When SiSSe (space group Ima2) (P = 8 GPa) is calculated with r²SCAN+D3(BJ), the volume is 20 A^3/atom.
When TiO (space group P-6m2) is calculated with DFT (PBEsol), the DOS near E<sub>F</sub> (about ±0.2 eV) is 0.035 states/eV per atom.
When TlInS (space group Cmcm) is calculated with DFT (PBEsol) (remark: without LO-TO splitting), the ω<sub>max</sub>(Γ) is 206 cm-1.
When LaCu<sub>2</sub>B<sub>2</sub>C (space group I4/mmm) (in the unit cell of LaIr<sub>2</sub>B<sub>2</sub>C) is calculated with hybrid DFT (HSE06), the computed band gap is 0.0 eV.
When Na<sub>2</sub>ZnSnSeS<sub>3</sub> (space group Cm) is calculated with hybrid DFT (HSE06), the computed band gap is 2.1 eV.
When TaPt<sub>5</sub> (space group C2/m) (+3% equibiaxial strain in (001), other strain components zero) is calculated with MACE-MPA-0 (machine-learned potential) (remark: without LO-TO splitting), the ω<sub>max</sub>(Γ) is 141 cm-1.
When Na<sub>2</sub>TiTeO<sub>6</sub> (space group Fm-3m) is calculated with DFT (LDA), the effective mass of electrons is 0.45 m₀.
We ran r²SCAN+D3(BJ) on V2SnWS8 (space group Pmm2) and found that its density ρ is 4.848 g cm⁻³, its mean distance to the closest neighbouring atom is 2.403 Å, its a-axis lattice constant is 3.265 Å, its cell length b is 12.11 Å, its lattice constant c is 5.724 Å and its avg. NN distance at the Sn site (6 neighbors) is 2.531 Å.
When Ti<sub>2</sub>WNi (space group P4/mmm) is calculated with RPA@r²SCAN, the E<sub>form</sub> is -0.2 eV per atom.
We ran PBEsol+DMFT on Zr4CoPd (space group P4/mmm) and found that its largest paramagnetic-state d-shell local moment at long times is 0.686 μB, its largest instantaneous d-shell magnetic moment is 1.555 μB and its QP mass enhancement is 1.486.
When Hf<sub>2</sub>Cr<sub>3</sub>Pt (space group R-3m) is calculated with DFT (PBEsol), the volume is 15 A^3/atom.
We ran DFT (r2SCAN) on AlB<sub>2</sub>PAs<sub>2</sub> (space group Imm2) (P = 15 GPa) and found that its lowest optical-branch frequency at the BZ center (negative for an imaginary mode) is 140.9 cm-1, its average κ<sub>L</sub> at 300 K is 138.1 W/(m K) and its mean phonon thermal conductivity κ<sub>ph</sub> at 300 K, excluding phonon-isotope scattering is 139.4 W/(m K).
When Al<sub>2</sub>Rh (space group C2/m) is calculated with DFT (LDA), the DOS near E<sub>F</sub> (about ±0.2 eV) is 0.443 states/eV per atom.
When MgCu2SnTe4 (space group P-42m) is calculated with DFT (r2SCAN), the volume is 30 A^3/atom.
When MgYCu<sub>2</sub>Si<sub>2</sub> (space group P-3m1) is calculated with DFT (LDA), the volume is 16 A^3/atom.
We ran DFT (r2SCAN) on HfSn<sub>2</sub> (space group Cmcm) (ε<sub>biax</sub> = -2.25% in the (001) plane) (remark: without LO-TO splitting) and found that its ω<sub>max</sub>(Γ) is 180 cm-1.